First-principles data

| Formula | Symmetry | System | Functional | Largest screened d-shell local moment in the paramagnetic phase [μB] | Maximum instantaneous local moment of a d shell [μB] | Effective mass enhancement |
|---|---|---|---|---|---|---|
| hafnium zirconium vanadium sulfide (HfZrVS6) | R3, no. 146 | atomically thin sheet, 1 layer | PBEsol+DMFT | 1.102 | 1.884 | 2.135 |